{"formula": "AgAu2Sb2", "sg": "I4/mmm, No. 139", "xc": "r²SCAN+SOC", "calculated Eg [eV]": 0.00}